Simulation summary

1. TiTaO₄ in Cmm2, Pt-on-Ti substitution (Pt_Ti) (site 2 of 3), sublattice concentration 1/6: PET-OMat-S (machine-learned potential) substitution energy 6.13 eV
2. FePt₂Ni in P4/mmm, In-on-Fe substitution (In_Fe), sublattice concentration 1/8: r2SCAN meta-GGA substitution energy -0.25 eV